First-principles data

Q: What does r2SCAN give for Y2PtSi in #38?
A: The modulus of elasticity in shear is 43 GPa and the Young's modulus (Y) is 112 GPa.

Task: estimate the r2SCAN result for Ba2InNbO6 in Fm-3m.
Answer: modulus of elasticity in shear 87 GPa and Young's modulus (Y) 221 GPa

Q: What does r2SCAN give for NaLi2AsO4 in #31?
A: The modulus of elasticity in shear is 33 GPa and the Young's modulus (Y) is 84 GPa.

Q: What does PBEsol give for HfCuSi2 in #129?
A: The modulus of elasticity in shear is 94 GPa and the Young's modulus (Y) is 233 GPa.

Task: estimate the r2SCAN result for Ba3IrN3 in P63/m.
Answer: modulus of elasticity in shear 30 GPa and Young's modulus (Y) 77 GPa

Q: What does r2SCAN give for Y2Te5 in Cmcm?
A: The modulus of elasticity in shear is 20 GPa and the Young's modulus (Y) is 52 GPa.

Q: What does r²SCAN+rVV10 give for K2WO4 in #12?
A: The modulus of elasticity in shear is 11 GPa and the Young's modulus (Y) is 30 GPa.

Task: estimate the r2SCAN result for Dy3U2Ru4 in #12.
Answer: modulus of elasticity in shear 46 GPa and Young's modulus (Y) 121 GPa

Q: What does r2SCAN give for BaB4Se7 in #31?
A: The modulus of elasticity in shear is 43 GPa and the Young's modulus (Y) is 102 GPa.

Q: What does r2SCAN give for Lu2Cu2Sn in P4/mbm?
A: The modulus of elasticity in shear is 44 GPa and the Young's modulus (Y) is 114 GPa.

Task: estimate the r2SCAN result for RbZnP in #194.
Answer: modulus of elasticity in shear 28 GPa and Young's modulus (Y) 69 GPa

Task: estimate the r²SCAN+U result for CaCoOTe in P63mc.
Answer: modulus of elasticity in shear 26 GPa and Young's modulus (Y) 67 GPa

Q: What does r²SCAN+U give for Cu8FeAl15O32 in #12?
A: The modulus of elasticity in shear is 93 GPa and the Young's modulus (Y) is 241 GPa.

Task: estimate the r2SCAN result for ScRh2Al in #225.
Answer: modulus of elasticity in shear 95.8 GPa and Young's modulus (Y) 244 GPa

Q: What does r2SCAN give for Sr3Pd2P3 in #63?
A: The modulus of elasticity in shear is 40 GPa and the Young's modulus (Y) is 100 GPa.

Task: estimate the r²SCAN+rVV10 result for Tl9NdTe6 in #87.
Answer: modulus of elasticity in shear 16 GPa and Young's modulus (Y) 41 GPa

Task: estimate the r²SCAN+rVV10 result for Pb27CrSn8Te36 in #38.
Answer: modulus of elasticity in shear 25 GPa and Young's modulus (Y) 61 GPa

Task: estimate the r2SCAN result for Hf6Pd7Ga16 in #225.
Answer: modulus of elasticity in shear 52 GPa and Young's modulus (Y) 139 GPa

Q: What does r²SCAN+rVV10 give for Bi6TiO8(PO4)2 in C2?
A: The modulus of elasticity in shear is 43 GPa and the Young's modulus (Y) is 109 GPa.

Task: estimate the r2SCAN result for CaRu2Ge2 in #139.
Answer: modulus of elasticity in shear 56 GPa and Young's modulus (Y) 144 GPa

Task: estimate the r²SCAN+rVV10 result for Nd2Ti2O5Se2 in I4/mmm.
Answer: modulus of elasticity in shear 57 GPa and Young's modulus (Y) 147 GPa

Q: What does r²SCAN+U give for olivine Mn2GeO4?
A: The modulus of elasticity in shear is 47 GPa and the Young's modulus (Y) is 124 GPa.

Q: What does r2SCAN give for Mn2Se3 in #12?
A: The modulus of elasticity in shear is 28 GPa and the Young's modulus (Y) is 69 GPa.

Task: estimate the r2SCAN result for Ca7Ir16NbO48 in C2/m.
Answer: modulus of elasticity in shear 50 GPa and Young's modulus (Y) 132 GPa

Q: What does r2SCAN give for Co2ZnSi in #225?
A: The modulus of elasticity in shear is 101 GPa and the Young's modulus (Y) is 262 GPa.

Q: What does r²SCAN+rVV10 give for Sc5Ge2Sb2 in #64?
A: The modulus of elasticity in shear is 46 GPa and the Young's modulus (Y) is 116 GPa.

Task: estimate the r²SCAN+rVV10 result for NbRuB in #51.
Answer: modulus of elasticity in shear 149 GPa and Young's modulus (Y) 383 GPa

Q: What does r²SCAN+U give for Cu2NiTeO6 in #24?
A: The modulus of elasticity in shear is 65 GPa and the Young's modulus (Y) is 172 GPa.

Task: estimate the r2SCAN result for Cs8Hg7TiH8F48 in Cm.
Answer: modulus of elasticity in shear 7 GPa and Young's modulus (Y) 19 GPa

Task: estimate the r²SCAN+rVV10 result for MgTi3N4 in #221.
Answer: modulus of elasticity in shear 211 GPa and Young's modulus (Y) 504 GPa

Q: What does r2SCAN give for Rh5Sn3 in #55?
A: The modulus of elasticity in shear is 62 GPa and the Young's modulus (Y) is 168 GPa.

Task: estimate the r²SCAN+rVV10 result for HfTeSe4 in #10.
Answer: modulus of elasticity in shear 21 GPa and Young's modulus (Y) 51 GPa